Calculated properties

formula	symmetry	system	method	remark	result
alpha-quartz SiO2	P3221	vacancy of Si next to interstitial H, in its lowest form at each charge	DFT (r2SCAN)	depends on the cell's size; not checked against measurements	pressure coefficient of ε(+1/0) − EV 15 meV/GPa; rate of change with pressure of EC − ET for the (+1/0) level 78 meV/GPa
rhombohedral LaAlO3	-	nitrogen–magnesium defect pair (N_O–Mg_Al), in its lowest form at each charge	DD-r²SCAN	rough, as the host's stress is far from linear; not checked against measurements	pressure coefficient of ε(+3/+2) − EV -4 meV/GPa; rate of change with pressure of EC − ET for the (+3/+2) level -4 meV/GPa